Simulation summary

vacant molybdenum site in free-standing monolayer MoS2 (2H polytype) with both in-plane lattice constants expanded by 2%; dielectric-dependent range-separated hybrid r2SCAN (remark: a charge is only barely stable; such values missed their lab check); ε(2-/-) − Ev: 2.18 eV; Ec − ε(2-/-): 0.06 eV; vacuum-referenced (-1/-2) charge transition level: -4.32 eV
α-GaN, Co interstitial defect, charge +1, spin 1, about C3v symmetry, nucleus: N with 4 Ga at 1.94 to 2.06 Å and 1 Co at 2.13 Å, 2.13 Å from the atom with the most spin, mean of 3 alike; r2SCAN on HSE06 geometries; e²Qq/h (¹⁴N): 0.62 MHz; ∫(ρ↑ − ρ↓) dV over the atom's Voronoi cell: 0.017 electrons
amorphous hydrogenated silicon carbide (a-SiC:H) containing 42 at.% hydrogen (Si40C44H60 model), reaction Si-H + H2O → Si-OH + H2 of one molecule with one Si-H bond, at one 1.49 Å bond picked for a low transition state, with the attacked Si bonded to H at 1.49, C at 1.85, C at 1.93 and C at 1.97 Å, and the leaving H to 1 Si; r2SCAN+rVV10 (remark: not checked against measurements; the glass is a bond-switching model); initial-state energy (molecule next to the bond) referenced to the free gas and the bare glass: -0.29 eV
bare Rh(111), reaction MoCl5 → MoCl4* + Cl*, 0.99 nm² cell; rev-vdW-DF2//r2SCAN+rVV10 (remark: r2SCAN+rVV10 missed its lab check on barriers; its electronic state is in doubt; r2SCAN+rVV10's magnetism here may be an artefact); barrier height measured from the adsorbed state: 0.15 eV; apparent barrier (transition state vs. separated reactants): -4.17 eV
P-4m2 phase of Si3Ge in which boron substitutes for 4.17% of the silicon atoms (1.5×10²¹ dopants per cm³), ordered alloy, periodic array of neutral dopants, site beside 4 Si, at the undoped r2SCAN lattice, site symmetry -42m, no spin-orbit coupling; TASK on r2SCAN geometries (remark: not checked against measurements; another form is close in energy, and other methods may prefer it); Fermi level depth below the valence band maximum (undoped host, rigid-band approximation, same hole concentration): 0.479 eV; DOS at the Fermi level in the rigid-band approximation (undoped host, same hole density): 5.3e+21 per eV per cm³
HCl* → Cl* + H* on Si-terminated NiSi2(111); harmonic transition-state theory on optB88-vdW//rev-vdW-DF2 (remark: the same calculation in rev-vdW-DF2 missed its lab check on barriers); lg(k_fwd/s⁻¹) at 200 °C: 9.8; lg(k_fwd/s⁻¹) at 300 °C: 10.1; lg(k_fwd/s⁻¹) at 400 °C: 10.4; log10 kb (s⁻¹ per site, unit coverages) at 300 °C: -0.9; log10 of the reactive sticking probability at 300 °C: -1.8
low-density amorphous InGaZnO4 (5.53 g/cm³), Zn atom (bonded to 4 O; to 5 O without the defect; 2.86 Å from the defect) at interstitial H (charge -1; as H on metal; nearest metals Zn at 1.7 Å, In at 1.9 Å, Zn at 2.9 Å, In at 2.9 Å and In at 3.4 Å); r²SCAN (remark: such values missed their lab check; a learned potential made the glass; usually not the lowest form at this charge); ⁶⁷Zn NMR quadrupolar coupling parameter C_Q: -16.6 MHz; quadrupole asymmetry parameter η: 0.61
β-Si3N4(0001) terminated with 6.0 NH2/nm² and 6.0 NH/nm², etch step (*N)2(*NH)Si(NH2) + HF(g) → (*N)2SiF(NH2)···*NH2 (HF adding across the Si-N back bond (to *NH), with a neighbouring group of the surface as the proton's relay), 1.50 nm² cell; transition-state theory on rev-vdW-DF2//r2SCAN+rVV10 (remark: r2SCAN+rVV10 missed its lab check on barriers); log10 r (r in s⁻¹ per free site) from the gas phase at 1 Torr, 250 °C: -4.4; log10 r (r in s⁻¹ per free site) from the gas phase at 1 Torr, 600 °C: -1.8; log10(k/s⁻¹) from the adsorbed state at 25 °C: -11.0; log10(k/s⁻¹) from the adsorbed state at 250 °C: -1.0; log10(k/s⁻¹) from the adsorbed state at 600 °C: 4.4
a-HfO2 with 6.7 OH/nm², reaction O-H* + AlMe2(OiPr) → O-AlMe(OiPr)* + CH4 (first ligand exchange), 1.19 nm² cell; r2SCAN+rVV10 (remark: one patch of a glass that a learned potential made); Bader charge of reacting H (TS): 0.40 e; Bader charge of reacting Al (TS): 2.49 e; Bader charge of reacting C (TS): -0.60 e
gas-phase reaction AgEt → AgH + C2H4; transition-state theory on CCSD(T)//PBE0-D3(BJ) (remark: not checked against measurements); log10 k∞ (s⁻¹) at 200 °C: -12.5; log10 k∞ (s⁻¹) at 300 °C: -8.0; log10 k∞ (s⁻¹) at 400 °C: -4.9
BH2OC(CH3)(CHC(CH3)(O))/Mo(110); rev-vdW-DF2; shortest interfacial B–Mo bond, adsorbate B to surface Mo: 2.32 Å; shortest interfacial H–Mo bond, adsorbate H to surface Mo: 1.97 Å; shortest interfacial O–Mo bond, adsorbate O to surface Mo: 1.99 Å; shortest interfacial C–Mo bond, adsorbate C to surface Mo: 2.23 Å; intra-adsorbate B–H bond length: 1.28 Å; intra-adsorbate B–O bond length: 1.47 Å
SiMe2(NMe2)2 adsorbed on bare W(110), coverage 0.88 per nm², intact; r2SCAN+rVV10 (remark: this method missed its lab check; at best metastable, as a reacted form is lower in r2SCAN+rVV10); E_slab+ads − E_slab − E_ads,free: -1.94 eV
Ti4 cluster adsorbed on the bare WC(0001) surface with W termination, lowest form found, unreacted with the surface; r2SCAN+rVV10 (remark: this method missed its lab check); binding energy per atom relative to isolated adatoms (positive = bound): 0.06 eV; detachment energy of one atom to an isolated adatom: 0.06 eV; E/atom above the bulk metal: 0.12 eV; average binding energy per atom of the supported cluster, free-atom reference (positive = bound): 4.75 eV; fragmentation energy into adsorbed clusters of 2 and 2 atoms: 0.28 eV
dissociative electron attachment to gas-phase CH2FI yielding H⁻ and CHFI; B2GP-PLYP-D3(BJ)//ωB97X-D3(BJ) (remark: not checked against measurements); 0 K thermochemical limit for the reaction: 3.61 eV
splitting of a free YCl3(C2H4) molecule into neutral YCl2(C2H4) and Cl fragments; r2SCAN-D4//ωB97X-D3(BJ) (remark: not checked against measurements); bond cleavage energy at 0 K: 4.67 eV
Ga2O3 in the amorphous state, O atom (bonded to 3 Ga; 3.79 Å from the defect) (the higher in coupling of 2 such) at interstitial H (charge -1; as H on metal; nearest metals Ga at 1.6 Å, Ga at 2.0 Å, Ga at 2.7 Å, Ga at 2.8 Å and Ga at 3.2 Å); LAK on r2SCAN geometries (remark: such values missed their lab check; a learned potential made the glass; usually not the lowest form at this charge); ¹⁷O quadrupole coupling C_Q (eQV_zz/h): 5.47 MHz
Si:HfO2 in the antipolar Pbca phase, 6.25 cation% Si, clamped to the polar phase's (111) plane at +1% biaxial strain, in its own lowest orientation, one quasi-random Hf30Si2O64 cell; r2SCAN+rVV10; effective number of nearest neighbors of Si: 4.3; d_mean(Si), bond length: 1.728 Å; effective number of nearest neighbors of Hf: 6.7; d_mean(Hf), bond length: 2.138 Å; effective number of nearest neighbors of O: 3.1; d_mean(O), bond length: 2.087 Å
bare TiN(100), reaction [C4H9S]* + Mo(PhEt)2 → [C4H9S]Mo(PhEt)* + PhEt (Mo(PhEt)2 = bis(ethylbenzene)molybdenum) at a full inhibitor layer of butanethiol (bound by BuSH → C4H9S* + ½ H2; 5.6 per nm²), less one molecule per cell,, 1.78 nm² cell; r2SCAN+rVV10 (remark: not checked against measurements; a structure isn't fully relaxed; from a constrained structure, not a true saddle; the reference layer relaxed to a lower form); apparent barrier (transition state vs. separated reactants): 2.73 eV
an isolated pair of neutral Mo and Sn atoms, lowest electronic state found, spin-unrestricted; scalar-relativistic r2SCAN; expectation value of S² at a separation of 0.8 Å: 0.00; expectation value of S² at a separation of 0.9 Å: 0.00; expectation value of S² at a separation of 1 Å: 0.00; expectation value of S² at a separation of 1.1 Å: 0.00; expectation value of S² at a separation of 1.2 Å: 0.00; expectation value of S² at a separation of 1.3 Å: 0.00
monoclinic (P21/c) ZrO2 with Al on 6.25% and Y on 6.25% of cation sites and compensating vacancies on 3.12% of O sites, stress-free, one quasi-random Zr28Al2Y2O62 cell; HSE06 on r2SCAN+rVV10 geometries (remark: not checked against measurements; a more distorted form of the stress-free polar phase is lower); highest occupied state relative to that of the ferroelectric Pca2_1 phase (anion alignment): 0.04 eV; conduction band minimum relative to that of the polar Pca21 phase (aligned at the anions): 0.23 eV
InSb in F-43m, four-layer hexagonal inclusion on (111), both faces together; LDA on r2SCAN geometries; electron potential-energy step across the fault, towards the cation face: -0.015 eV
(2×1)-reconstructed Si(100) surface with each dimer atom capped by a single H, band of the antisymmetric C-H stretch of CH2 bonded to C and N (one mode per cell) at the reacting site after the step Si-H* + Hf(NEtMe)4 → Si-Hf(NEtMe)3* + HNEtMe, 1.2 nm² cell; GGA-PBEsol (remark: the product may have lower forms); average length of the bonds undergoing the stretching vibration: 1.115 Å
α-quartz SiO2(0001) with 9.7 geminal silanols per nm², after adsorbing 0.7 HF per nm², removal of one surface atom as H2O(g), 1.44 nm² cell; r2SCAN+rVV10 (remark: not checked against measurements; an upper bound); removal energy of the most easily removed site found, with surface species providing any ligands: 0.71 eV
amorphous In-Ga-Zn oxide (In:Ga:Zn = 2:1:2), Zn atom (neighbours O at 1.97, 1.97, 1.98 and 2.03 Å; nearest metal Ga at 2.91 Å; 4.94 Å from the defect) at an O vacancy (charge +1; the missing O was bonded to 1 In, 1 Ga and 1 Zn; nearest metals Ga at 1.8 Å, Zn at 1.9 Å, In at 2.4 Å, Zn at 3.3 Å and Zn at 3.4 Å); HSE06 on r2SCAN geometries (remark: a learned potential made the glass; this form is never the stable one in HSE06); s contribution to the local spin moment in the PAW sphere: 0.004 electrons; p-projected spin density integrated over the atomic PAW sphere: 0.003 electrons; on-site d spin population (PAW sphere): 0.002 electrons
the gas-phase dissociative ionization e⁻ + nBuNH2 → NH2CH2CH2 + C2H5⁺ + 2 e⁻, parent molecule: butylamine; PBE0-D3(BJ)//ωB97X-D3(BJ); 0 K thermochemical limit for the reaction: 11.75 eV
amorphous Ga-Zn-O with Ga:Zn = 2:1, O atom (bonded to 1 Ga and 2 Zn at 1.83 to 1.95 Å), defect-free, quenched sample 2; r²SCAN (remark: such values missed their lab check; a learned potential made the glass); ¹⁷O quadrupole coupling C_Q (eQV_zz/h): 5.59 MHz; quadrupole asymmetry parameter η: 0.39
Cl_O in amorphous In-Ga-Zn-O (In:Ga:Zn = 3:2:1), at an O site originally bonded to Ga at 1.82 Å, Zn at 1.88 Å, In at 2.14 Å; r²SCAN (remark: a learned potential made the glass; not checked against measurements; one site in one model); energy of the oxygen vacancy filling reaction with half a molecule of Cl2 (defect charge 0 unfilled and +1 filled, Fermi level at the conduction band minimum, negative if favoured): -1.78 eV; energy of the oxygen vacancy filling reaction with half a molecule of Cl2 (defect charge +2 unfilled and +1 filled, Fermi level at the conduction band minimum, negative if favoured): -1.38 eV
amorphous In-Zn-O with In:Zn = 2:1, In atom (bonded to 6 O; 3.85 Å from the defect) at an O vacancy holding two H (charge 0; as two H on metals; the missing O was bonded to 4 In; nearest metals In at 2.1 Å, In at 2.2 Å, In at 2.7 Å, In at 3.0 Å and In at 3.5 Å); LAK on r2SCAN geometries (remark: such values missed their lab check, which had only other elements; a learned potential made the glass; the structure isn't a minimum in HSE06); nuclear quadrupole interaction constant C_Q(¹¹⁵In): -259 MHz
clean CoSi2(111) with the surface stacking sequence Si/Co/Si, Cl atom (bonded to Ta; Cl-Ta 2.28 Å; one of 2 alike) of intact adsorbed TaCl5, coverage 0.91 per nm²; PBEsol ΔSCF on r2SCAN+rVV10 geometries (remark: its lab check passed, but had no case like this; at best metastable, as a reacted form is lower); binding energy Eb of the chlorine 2p3/2 level with respect to the Fermi energy after calibration to one experimental line: 198.52 eV
gas-phase reaction SiH3(Me-amd) → SiH2(Me-amd) + H, Me-amd: N,N'-dimethylacetamidinato; a collision-limit estimate on ωB97M(2)//PBE0-D3(BJ) (remark: not checked against measurements); log10(k∞,max/s⁻¹) at 200 °C: -25.4; log10(k∞,max/s⁻¹) at 300 °C: -18.0; log10(k∞,max/s⁻¹) at 400 °C: -12.7
a (001) superlattice of rutile TiO2 and SiO2, 3 and 3 cation planes in turn, stress-free, space group Amm2, the ideal rutile cell's axes a ≤ b; LDA (remark: not checked against measurements; undoped rutile TiO2 comes out much too soft); mean Ti polar displacement along the a axis: 0.113 Å; mean Ti polar displacement along the b axis: 0.113 Å; avg. Ti polar shift ∥ c: 0.000 Å
Co(CO)2(a) → Co(CO)(a) + CO(a) on the cobalt (0001) surface; r2SCAN+rVV10//rev-vdW-DF2 (remark: the same calculation in rev-vdW-DF2 missed its lab check); ETS − EIS, with the adsorbed reactant as initial state: 0.21 eV